Task: estimate the PBEsol result for Li_Zn (next to 3 Pd) in Ba4PdCuZn2 (P-6m2) (site fraction 1/8).
Answer: energy of substitution 0.44 eV

Q: What does PBEsol give for As_Se (site 4 of 4) in a sheet of Ge6SnSe8 (site fraction 1/16)?
A: The total spin moment per cell is 1 Bohr magnetons and the maximum local spin moment is 0.137 Bohr magnetons.

Task: estimate the r2SCAN result for the (100) surface of Cu2Zn3 (Fdd2) (4.3 Å thick film).
Answer: E_vac − E_F 4.59 eV

Q: What does BEEF-vdW give for Ba2SrLu4O9 (R32)?
A: The harmonic average of the effective mass of holes over crystal directions is 1.026 mₑ.

Task: estimate the HSE03 result for an isolated sheet of CuZnBi (Cmcm) (2 ML).
Answer: calculated E_g 0.00 eV

Q: What does r²SCAN+rVV10 give for the (100) surface of LaCoGe3 (I4mm) (4.3 Å thick film)?
A: The density of states within about 0.2 eV of the Fermi energy is 0.903 states/eV per atom.

Task: estimate the PBEsol result for Pt_Ni in Ru3IrNiAl5 (P4mm) (site fraction 1/4).
Answer: energy of substitution -0.82 eV

Task: estimate the HSE06 result for the (100) surface of NiTi (P21/m) (11.3 Å thick film).
Answer: calculated E_g 0.00 eV
As measured, bulk NiTi (martensite, P21/m) has a band gap of 0 eV (metallic, no gap).

Task: estimate the optB86b-vdW result for Zr2Rh2Au (P4/mbm).
Answer: density of states within about 0.2 eV of the Fermi energy 0.723 states/eV per atom

Task: estimate the N12-SX result for the (100) surface of AgCu2PSe4 (I-42m) (5.7 Å thick film).
Answer: calculated E_g 2.43 eV

Q: What does r²SCAN+SOC give for the (001) surface of Ta4In (I4/m) (3.5 Å thick film)?
A: The E_vac − E_F is 3.47 eV.

Q: What does r²SCAN+D3(BJ)-ATM give for Ba4SiGe (R-3m)?
A: The formation energy from the elements is -0.52 eV atom⁻¹.

Task: estimate the PBEsol result for V_O^{×} (next to 2 Ta) in barium cobalt tantalate (P-3m1) (supercell size: 30 atoms).
Answer: average outward displacement of the defect's nearest neighbors 0.091 angstrom and largest displacement magnitude among host-lattice atoms 0.107 angstrom

Q: What does HISS give for the (101) surface of IrAuSn4 (P4/mmm) (3.8 Å thick film) (remark: doubtful)?
A: The density of states within about 0.2 eV of the Fermi energy is 0.599 states/eV per atom.

Task: estimate the HSE06 result for Ga5NP4 (I-4).
Answer: calculated E_g 2.34 eV

Q: What does r²SCAN+D3(BJ)-ATM give for Te_S (site 2 of 3) in InPS3Se (P1) (site fraction 1/18)?
A: The calculated largest gap near E_F is 2.175 eV and the calculated HOMO-LUMO gap is 2.175 eV.